Simulation summary

[DFT-r2SCAN] W-site Mo at the commensurate tetragonal WSi₂(110)/TiN(111) heterointerface, Ti-terminated on the TiN side, one solute atom per 0.71 nm², matched at 4:9 surface cells, rotated by 0.2°, TiN strained by 1.2% and 0.4% (remark: not checked against measurements; an idealized interface, with no sites tried inside the TiN; the conductor would break within itself first): free-surface segregation energy from a substitutional site in bulk WSi2 (negative if bound) (solute on the WSi2 fracture surface) = -0.17 eV
[DFT-r2SCAN] W substituting for Si at the (103)[010] symmetric tilt grain boundary in C11b WSi2, one antisite atom per 1.00 nm² (remark: not checked against measurements): free-surface segregation energy from a substitutional site in bulk WSi2 (negative if bound) (antisite atom at its most stable site on either fracture surface) = -2.61 eV